Simulation summary

According to r2SCAN on HSE06 geometries, the Ga_Al–Vac_N pair in wurtzite AlN (charge +2, spin 1/2, about Cs symmetry, nucleus: Al with 4 N at 1.87 to 1.92 Å, 6.35 Å from the atom with the most spin, mean of 2 alike) (remark: the sign means little, as η is near 1) has an e²qQ/h of ²⁷Al of 3.20 MHz.